Calculated properties

ordered Sn0.8Ge0.2S0.8Se1.2 [P3m1, trigonal] (under uniaxial strain of +2.4% in the [0001] direction) was studied in rev-vdW-DF2, where its atomic volume equals 24.7 Å3/atom.